DFT results

According to r²SCAN, Ta2Nb5Mo4 (space group C2/m) has a N_5d(E$_F$) of Ta in states/(eV·Ta atom) of 0.53, a N_4d(E$_F$) of Nb in states/(eV·Nb atom) of 0.72 and a N_4d(E$_F$) of Mo in states/(eV·Mo atom) of 0.64.